DFT results

Crystal, Symmetry, Case, Method, Result, experiment
monoclinic Ta2NiSi2(100) surface, "C2/m, monoclinic", 8.3 Å thin film, GGA-PBEsol, surface energy σ 3.07 J/m², -
rhombohedral ordered In0.5Al0.5Sb(11-20) surface, "R3m, rhombohedral", 11.2 Å thin film, r²SCAN, computed minimum direct energy gap 1.009 eV, -
KTaO3, C2/m, "Ti substituting for Ta (5-fold site), 12.5% Ti", r²SCAN, total magnetic moment per cell 1 μ_B; maximum site-projected spin moment 0.241 μ_B, -
α-cristobalite SiO2, -, -, DD-r²SCANH, computed largest energy gap near the Fermi level 10.36 eV; computed E_LUMO − E_HOMO 10.36 eV, "SiO2 (amorphous, fused silica): band gap 8.9 eV"